Crystal; System; Functional; Remark; Result
initially bare amorphous HfO2, after adsorbing 2.5 HF per nm²; 1.20 nm² cell; HSE06//r²SCAN+rVV10; "a rebuilt layer, which a real surface needn't reach; one patch of a glass that a learned potential made"; modification-induced vacuum level shift, measured against the potential deep inside the slab -0.69 eV
gas-phase reaction AlH2(acac) → AlH(acac) + H; acac: acetylacetonate; ωB97M(2)//PBE0-D3(BJ); not checked against measurements; ΔH_rxn at 298 K 348.0 kJ mol⁻¹
free pair of neutral ruthenium and lead atoms; lowest electronic state found, spin-unrestricted; scalar-relativistic MP2; "less sure, as one determinant describes the pair poorly; unlike r2SCAN's"; twice the total spin projection (2S_z) at 2.2 Å 0.00
the reaction MoOBr* → MoBr* + O* on Mo(111); -; rev-vdW-DF2; this method puts whole depositions too far uphill; reaction energy relative to isolated adsorbed species, without coadsorbate interactions 0.10 eV
the reaction CH3C(C)CHC(C)CH2* → CH3C(C)CHC(C)CH* + H* on Ru(0001); -; optB88-vdW//rev-vdW-DF2; the same calculation in rev-vdW-DF2 missed its lab check; energy barrier for the surface reaction from the adsorbed initial state 0.82 eV
tetragonal (P42/nmc) ZrO2 with Y on 6.25% of the cation sites and compensating vacancies on 1.56% of the O sites; clamped to the polar phase's (111) plane at -3% biaxial strain, in its own lowest orientation, one quasi-random Zr30Y2O63 cell; r²SCAN+rVV10; the tetragonal cell is distorted, and is tetragonal only on average; "Y effective coordination number 7.7; average bond length of Y 2.307 Å; Zr effective coordination number 6.6; average bond length of Zr 2.142 Å; O effective coordination number 3.4; average bond length of O 2.150 Å"
the gas-phase reaction CuCp(thf) → CuCp + THF; thf: tetrahydrofuran; ωB97M-V//PBE0-D3(BJ); this method missed its lab check; "BDE at 298 K 100.2 kJ mol⁻¹; reaction free energy at 298 K and 1 bar 56 kJ mol⁻¹; reaction free energy at 500 K and 1 bar 22 kJ mol⁻¹; reaction free energy at 700 K and 1 bar -11 kJ mol⁻¹"
zinc- and hafnium-codoped wurtzite GaN, with 4.17% and 4.17% of cation sites occupied, respectively; stress-free, one quasi-random Ga44Zn2Hf2N48 cell, lowest unconstrained path found for polarization reversal in 48 formula units; HSE06 on r²SCAN+rVV10 geometries; not checked against measurements; ferroelectric switching barrier 106.3 meV per formula unit
gas-phase dissociation MoCl2(PMe3)⁺ → MoCl2 + PMe3⁺; -; ωB97M-V//ωB97X-D3(BJ); not checked against measurements; D(0 K) 2.67 eV
bare amorphous Al2O3; reaction SiMe3(NMe2) → SiC4H12N* + CH3* (SiMe3(NMe2) = (dimethylamino)trimethylsilane), 1.11 nm² cell; r²SCAN+rVV10; one patch of a glass that a learned potential made; "dTS(Si–O) of the bond formed in the reaction 1.93 Å; dTS(Si–C) of the bond cleaved in the reaction 1.98 Å; TS imaginary frequency (lower bound) 122 cm-1"
a-Si3N4 with an areal density of 4.3 per nm² for NH2 and 4.3 per nm² for NH; reaction Mo(cht)(CO)3 → Mo(cht)(CO)2* + CO (Mo(cht)(CO)3 = tricarbonyl(cycloheptatriene)molybdenum), 1.16 nm² cell; HSE06-D3(BJ)//r²SCAN+rVV10; "r2SCAN+rVV10 missed its lab check on barriers; its edge-sharing tetrahedra may be unusually reactive; one patch of a glass that a learned potential made; the slab has a lower form"; "barrier height measured from the adsorbed state 1.52 eV; transition-state energy relative to the separated reactants 0.49 eV"
Zr-substituted anatase TiO2 (1 Zr on Ti sites per 16 formula units); stress-free, space group P-4m2; r²SCAN+rVV10; not checked against measurements; "proportion of the valence band edge derived from oxygen states 0.97; Ti-projected weight of the conduction band edge 0.97"